Calculated properties

## TaNi2Se2S (P21/m)
r2SCAN+rVV10 results
N(E_F) including spin-orbit coupling: 0.61 per eV per atom

## La5RhTe4 (No. 139)
r2SCAN+rVV10 results
N(E_F) including spin-orbit coupling: 0.56 per eV per atom

## La2Au6Ga (P-3m1)
DFT-r2SCAN results
N(E_F) including spin-orbit coupling: 0.41 per eV per atom

## YAu3 (No. 194)
DFT-r2SCAN results
N(E_F) including spin-orbit coupling: 0.37 per eV per atom

## MgHf (No. 166)
DFT-r2SCAN results
N(E_F) including spin-orbit coupling: 0.54 per eV per atom
atomisation energy per atom including spin-orbit effects: 3.83 eV per atom

## Ru2MnSn (No. 123)
DFT-r2SCAN results
N(E_F) including spin-orbit coupling: 0.47 per eV per atom

## LaIrAl6 (No. 123)
DFT-r2SCAN results
N(E_F) including spin-orbit coupling: 0.31 per eV per atom
atomisation energy per atom including spin-orbit effects: 4.57 eV per atom

## Cs2LaPaS4 (No. 10)
r2SCAN+rVV10 results
N(E_F) including spin-orbit coupling: 0.50 per eV per atom

## Sn5SbSe4 (I4/m)
r2SCAN+rVV10 results
N(E_F) including spin-orbit coupling: 0.31 per eV per atom

## La4Sb3O4 (No. 38)
DFT-r2SCAN results
N(E_F) including spin-orbit coupling: 0.13 per eV per atom

## Sc4Sb2TeSe (No. 10)
DFT-r2SCAN results
N(E_F) including spin-orbit coupling: 0.50 per eV per atom

## CdSnSbAs (No. 9)
r2SCAN+rVV10 results
N(E_F) including spin-orbit coupling: 0.001 per eV per atom